a free-standing (101) film of 6 cation layers cut from tetragonal (P42/nmc) HfO2, indexed on a 3.6 × 3.6 × 5.2 Å cell, with 2 H2O taken up on each face, doped with 2 Al for Hf and 1 O vacancy per 45 Å² cell, dopants in the second cation layer at the face with the lower vacuum level before doping / one-shot HSE06 on r2SCAN+rVV10 orbitals and geometries (remark: the same calculation in r2SCAN+rVV10 missed its lab check; includes the doped film's leaving its phase) / Al segregation energy ΔE_seg (mid-film reference, negative when energetically preferred) -0.065 eV per Al